Computed values

Q: What does GGA-PBEsol give for Li₂TiCrS₄ (P2/m)?
A: The electronic density of states near the Fermi level (within about 0.2 eV) is 0.325 states/eV per atom, the spin polarization near EF is -68.14 %, the arithmetic mean of the Voigt and Reuss shear moduli is 44.11 GPa, the Hill-averaged Young's modulus is 108.2 GPa, the maximum local spin moment is 2.462 μ_B and the Poisson's ratio (Voigt–Reuss–Hill average) is 0.227.

Task: estimate the DFT-LDA result for MoSi2-type Au₂Al (I4/mmm) (uniaxial strain ∥ [110]: +1.6%).
Answer: electronic density of states near the Fermi level (within about 0.2 eV) 0.237 states/eV per atom, average Fermi velocity 11.57 10⁵ m/s, energy difference ΔE with respect to the unstrained lattice 1.488 meV per atom and stress along the uniaxial loading direction (positive for tension) 1.725 GPa